Compound & Symmetry & System & Method & Remark & Result \\
\hline
alpha-quartz silicon(IV) oxide & #154 & Br incorporated on the O sublattice, μ_tot(q = +1) = 0 μB, μ_tot(q = 0) = 1 μB & r²SCAN & one vibration describes it poorly; such values missed their lab check & electron–phonon coupling strength (Huang–Rhys factor) in charge state +1, from the geometry of charge state 0 60; ħΩ (charge +1, +1/0 configuration coordinate) 48 meV; ħΩ (charge 0, +1/0 configuration coordinate) 46 meV; emission FWHM at 0 K for hole capture in charge state 0 0.64 eV \\
m-hafnium(IV) oxide & - & Se incorporated on the O sublattice, O site with 4 Hf ligands, mean bond length 2.20 Å, net spin moment 0 μB when the charge is +6 and 1 μB when it is +5, metastable geometry at charge +6 & HSE06 & it has rearranged away from the named sites; one charge is never the lowest (negative U); an unsure charge correction; one vibration describes it poorly; such values missed their lab check & electron–phonon coupling strength (Huang–Rhys factor) in charge state +6, from the geometry of charge state +5 75; ħΩ (charge +6, +6/+5 configuration coordinate) 21 meV; electron–phonon coupling strength (Huang–Rhys factor) in charge state +5, from the geometry of charge state +6 160; ħΩ (charge +5, +6/+5 configuration coordinate) 18 meV \\
β-trisilicon tetranitride & #176 & Se incorporated on the N sublattice, N site with 3 Si ligands, mean bond length 1.73 Å, net spin moment 0 μB when the charge is +1 and 1 μB when it is 0, metastable geometry at charge +1 & HSE06 & one charge is never the lowest (negative U); one vibration describes it poorly; from an extrapolated curve; such values missed their lab check & electron–phonon coupling strength (Huang–Rhys factor) in charge state 0, from the geometry of charge state +1 63 \\